Crystal	Theory	Remark	Result
the gas-phase protolysis SiF3OH + H2O → SiF2(OH)2 + HF	r²SCAN-D4//ωB97X-D3(BJ)	-	heat of reaction ΔH at 298 K 35.7 kJ mol⁻¹
the reaction Rh(CH2CHCH2)3* → Rh(CH2CHCH2)2* + CH2CHCH2* on Rh(100)	r²SCAN+rVV10//rev-vdW-DF2	the same calculation in rev-vdW-DF2 missed its lab check; a bond is so stretched that an adsorbate may be little more than its pieces; the path may not begin at the reactant's pose; it probably has a faster way to split; the saddle is mainly another motion than the bond's breaking; the top lies below the separated reactants or products	reaction barrier measured from the adsorbed reactant -0.15 eV